First-principles data

HSE06 hybrid DFT gives a hydrogen–indium defect pair (Hᵢ–In_Hf) in monoclinic hafnium(IV) oxide (charge -1, spin 1/2, about C1 symmetry, nucleus: In with 7 O at 2.09 to 2.37 Å, part of the defect, 4.22 Å from the atom with the most spin) (remark: this charge is never the stable one) a quadrupolar coupling constant CQ of ¹¹⁵In of 132 MHz, an electric field gradient asymmetry parameter of 0.13 and a spin density integrated over the atom's Voronoi cell of 0.000 electrons.

r2SCAN meta-GGA predicts that a Ga atom (bonded to 4 O; 3.89 Å from the defect) at an O vacancy (charge +2; the missing O was bonded to 1 In and 2 Zn; nearest metals Zn at 2.0 Å, In at 2.2 Å, Zn at 2.4 Å, Ga at 2.7 Å and Ga at 2.7 Å) in amorphous form of InGaZnO₄ (remark: such values missed their lab check; a learned potential made the glass) has a C_Q (e²qQ/h) of ⁷¹Ga of 9.4 MHz and a quadrupolar asymmetry parameter ηQ of 0.63.

HSE06 hybrid DFT predicts that Ce on Ba's site in tetragonal BaTiO3 (P4mm) (remark: the perfect host is probably unstable at 0 K; less sure for a partly filled d or f shell; the host's gap is unsure; not checked against measurements) has a (2+/+) defect level above the top of the valence band of 1.56 eV and a (2+/+) defect level below the bottom of the conduction band of 1.78 eV.

rev-vdW-DF2 predicts that substitutional Ta at the Mo site 1.2 Å below the Si-terminated (101̄1) surface of hexagonal MoSi₂ has a Ta–Mo nearest-neighbour distance of 3.21 Å.

HSE06 hybrid DFT gives P on Si's site next to a vacancy of Zr in ZrSiO4 (I41/amd) (charge 0, spin 1/2, about C1 symmetry, nucleus: Si with 4 O at 1.60 to 1.70 Å, 1.7 Å from the atom with the most spin) (remark: this charge is never the stable one) a spin density integrated over the atom's Voronoi cell of -0.004 electrons, a PAW-sphere s spin population of the atom of -0.004 electrons, an integrated p spin density inside the atomic PAW sphere of -0.009 electrons and a d-projected spin magnetization within the atom's PAW sphere of 0.003 electrons.

r2SCAN meta-GGA gives an oxygen–beryllium defect pair (O_As–Be_Ga) in zinc-blende gallium monoarsenide (charge 0, atom: As with 1 Be at 2.21 Å and 3 Ga at 2.45 to 2.46 Å, 2.2 Å from the defect) a net Bader charge on As in the ground state of -1.02 e and a change in As Bader charge relative to the perfect crystal of -0.35 e.

HSE06 ΔSCF on r²SCAN+rVV10 geometries gives a surface O atom (bonded to 3 Y, and to Al of the adsorbate; 0.3 Å below the adsorbate-free surface's top heavy atom) beside the adsorbed product of the step O-H* + AlMe3 → O-AlMe2* + CH4 on hydroxylated cubic bixbyite Y₂O₃(111) (3.1 bridging OH/nm²) (θ = 0.52 nm⁻²) (remark: its lab check passed, but had no case like this; the product may have lower forms) an O 1s binding energy (referenced to the vacuum level of the adsorbate-free surface, calibrated to one measured line) of 533.60 eV and an oxygen 1s core-electron binding energy shift (ΔCEBE) from the same level in the substrate of 0.79 eV.

r²SCAN+rVV10 predicts that the reaction Si3H8(g) → SiH(SiH3)2* + H* (dissociative adsorption) at two top atoms that face each other across a trough (bare Si and bare Si) on otherwise H-covered Si(110) (1.25 nm² cell) (remark: the saddle may be that of another motion) has a R(Si-Si) in the transition-state geometry, new bond of 3.48 Å, a TS distance between the H and Si atoms that become bonded of 1.71 Å, a d(Si–H) at the TS (bond cleaved) of 1.63 Å and a lower bound on the imaginary frequency of the transition state of 49 cm⁻¹.

r2SCAN meta-GGA gives an In atom (bonded to 5 O; 3.99 Å from the defect) at interstitial H (charge -1; as a hydroxyl; nearest metals Ga at 2.4 Å, Ga at 2.5 Å, Ga at 2.5 Å, In at 2.9 Å and Ga at 3.2 Å) in amorphous In-Ga oxide (In:Ga = 1:2) (remark: such values missed their lab check, which had only other elements; a learned potential made the glass; metals trap two of the electrons, and in HSE06 such forms are almost never as stable as charge +1) a ¹¹⁵In quadrupolar coupling constant C_Q of -326 MHz and a quadrupolar asymmetry parameter ηQ of 0.51.

r²SCAN on HSE06 geometries gives a titanium–fluorine defect pair (Ti_Mg–F_O) in B1 magnesium monoxide (charge 0, spin 3/2, about Cs symmetry, nucleus: O with 6 Mg at 2.09 to 2.11 Å, 3.58 Å from the atom with the most spin) (remark: in a test radical the isotropic part was over 25% off the all-electron value) a Fermi contact hyperfine coupling a_iso of ¹⁷O of -17.8 MHz and an anisotropic ¹⁷O hyperfine coupling constant b (A∥ = a + 2b) of -1.26 MHz.

RPBE//r²SCAN+rVV10 gives the etch step *ReBr3 + *Br → ReBr4(g) (the Re is an adatom, and takes Br from the terrace) on Re(0001) with 3.8×10¹⁴ Br/cm² on its terrace (1.05 nm² surface cell) (remark: not checked against measurements; other bonds change too) a ΔE to the adsorbed final state, prior to desorption of 0.27 eV.

r²SCAN ΔSCF predicts that a tungsten–gallium defect pair (W_Hf–Ga_Hf) in hafnium zirconate (Pc) (polar orthorhombic phase, Hf and Zr in alternate (001) planes, charge +1, atom: W with 7 O at 1.84 to 2.23 Å, part of the defect) (remark: such values missed their lab check, which had only other elements) has a W 4f BE shift referenced to the tungsten-on-hafnium defect with charge +2 of -0.29 eV, an initial-state term of ΔEB(W 4f) (reference: W on the Hf site, defect charge +2) of -0.32 eV and a final-state contribution to the W 4f core-level shift relative to W on the Hf site in charge state +2 of 0.03 eV.